bare Mo(110) versus GaN(0001), with OH on three in four of the top Ga atoms and H2O on the rest, initial uptake of MoF6 with no inhibitor, precursor at 10 Pa
functional: transition-state theory on r2SCAN+rVV10 (no better than guessing on published processes)
remark: this method missed its lab check on sticking probabilities; first steps on ideal surfaces, not a film's selectivity; the slab has a lower form; this approach missed its lab check on selectivity; uptake on GaN may be too high; uptake on Mo(110) may be too high
log10(R_Mo(110)/R_GaN) for uptake at 250 °C: 0.0
log10(R_Mo(110)/R_GaN) for uptake at 400 °C: 0.0
log10(R_Mo(110)/R_GaN) for uptake at 550 °C: 0.0